DFT results

When Hg incorporated on the Si sublattice in β-silicon nitride in P6₃/m, hexagonal (charge -2) is calculated with r2SCAN meta-GGA (remark: such values missed their lab check; the frozen core may make Si's shifts 10 to 20% too large), the initial-state Si 2p core-level binding energy shift relative to the pristine crystal, averaged over 2 atoms at 3.0 Å from the defect center (lower value of 2 inequivalent site types at that distance) is -1.46 eV, the mean Si 2p BE shift vs. defect-free bulk in the initial-state approximation (2 atoms 3.0 Å from the defect centre, higher-valued of 2 groups at this distance) is -1.35 eV, the initial-state Si 2p core-level binding energy shift relative to the pristine crystal for an atom 3.1 Å from the defect center is -1.40 eV and the Si 2p binding-energy shift from the defect-free crystal in the initial-state approximation (average of 3 atoms 3.2 Å from the defect center) is -1.46 eV.

When the Na interstitial in α-quartz silicon dioxide (charge +1) is calculated with r2SCAN meta-GGA (remark: such values missed their lab check; the frozen core may make Si's shifts 10 to 20% too large), the Si 2p binding-energy shift from the defect-free crystal in the initial-state approximation (average of 2 atoms 2.8 Å from the defect center) is 1.05 eV, the Si 2p binding-energy shift from the defect-free crystal in the initial-state approximation (average of 2 atoms 2.9 Å from the defect center) is 1.13 eV and the Si 2p binding-energy shift from the defect-free crystal in the initial-state approximation (average of 2 atoms 3.4 Å from the defect center) is 0.95 eV.

We ran r2SCAN meta-GGA on the As–N complex (As_Si–Nᵢ) in silicon (charge 0) (remark: such values missed their lab check; one k-point can split like atoms by about 0.3 eV; the frozen core may make Si's shifts 10 to 20% too large) and found that its initial-state Si 2p core-level binding energy shift relative to the pristine crystal for an atom 0.9 Å from the defect center is 0.33 eV, its initial-state Si 2p core-level binding energy shift relative to the pristine crystal for an atom 1.8 Å from the defect center is -0.25 eV, its Si 2p binding-energy shift from the defect-free crystal in the initial-state approximation (average of 2 atoms 2.9 Å from the defect center) is -0.08 eV, its Si 2p binding-energy shift from the defect-free crystal in the initial-state approximation (average of 2 atoms 3.4 Å from the defect center) is -0.20 eV, its Si 2p binding-energy shift from the defect-free crystal in the initial-state approximation (average of 2 atoms 3.5 Å from the defect center) is 0.41 eV and its initial-state Si 2p core-level binding energy shift relative to the pristine crystal for an atom 3.9 Å from the defect center is 0.01 eV.

We ran r2SCAN meta-GGA on F on O's site in Si2N2O in Cmc21 (charge -1) (remark: such values missed their lab check; the frozen core may make Si's shifts 10 to 20% too large) and found that its initial-state Si 2p core-level binding energy shift relative to the pristine crystal for an atom 1.3 Å from the defect center is -0.68 eV, its initial-state Si 2p core-level binding energy shift relative to the pristine crystal for an atom 1.8 Å from the defect center is -0.94 eV, its initial-state Si 2p core-level binding energy shift relative to the pristine crystal for an atom 3.2 Å from the defect center is -0.65 eV, its initial-state Si 2p core-level binding energy shift relative to the pristine crystal for an atom 3.5 Å from the defect center is -0.59 eV, its initial-state Si 2p core-level binding energy shift relative to the pristine crystal for an atom 3.8 Å from the defect center is -0.74 eV and its silicon 2p initial-state core-level shift (CLS) in binding energy with respect to the pristine crystal, for the one atom with the lower value among 2 inequivalent types 3.9 Å from the center of the defect is -0.81 eV.

We ran r2SCAN meta-GGA on a carbon divacancy (V_C–V_C) in 4H-silicon carbide (4H polytype, charge +2, on the C site with 4 Si at 1.89 Å and the C site with 4 Si at 1.88 to 1.90 Å) (remark: such values missed their lab check; the frozen core may make Si's shifts 10 to 20% too large) and found that its initial-state Si 2p core-level binding energy shift relative to the pristine crystal for an atom 1.3 Å from the defect center is 0.92 eV, its initial-state Si 2p core-level binding energy shift relative to the pristine crystal for an atom 2.1 Å from the defect center is 1.35 eV, its Si 2p binding-energy shift from the defect-free crystal in the initial-state approximation (average of 2 atoms 2.5 Å from the defect center) is 1.39 eV, its Si 2p binding-energy shift from the defect-free crystal in the initial-state approximation (average of 2 atoms 3.1 Å from the defect center) is 1.29 eV and its initial-state Si 2p core-level binding energy shift relative to the pristine crystal for an atom 3.3 Å from the defect center is 0.38 eV.

When P incorporated on the Ge sublattice in zinc-blende SiGe (an ordered alloy, charge +1) is calculated with r2SCAN meta-GGA (remark: such values missed their lab check; one k-point can split like atoms by about 0.3 eV; the frozen core may make Si's shifts 10 to 20% too large), the Si 2p binding-energy shift from the defect-free crystal in the initial-state approximation (average of 4 atoms 2.4 Å from the defect center) is 0.77 eV.